{"compound": "BaSeF6", "space_group": "R-3m", "system": "(11-20) surface plane, terminated by 2 F over BaSeF2, from the bulk band edges", "method": "r2SCAN", "E_vac − E_VBM [eV]": 6.9}
{"compound": "UO2Cl2", "space_group": "Pnma", "system": "S atom occupying a Cl lattice site", "method": "r²SCAN with HSE06 band edges", "(+3/+1) CTL above the VBM [eV]": 0.76, "(+3/+1) CTL below the CBM [eV]": 2.67, "(+1/0) CTL above the VBM [eV]": 1.98, "(+1/0) CTL below the CBM [eV]": 1.45, "(0/-1) CTL above the VBM [eV]": 2.11, "(0/-1) CTL below the CBM [eV]": 1.32}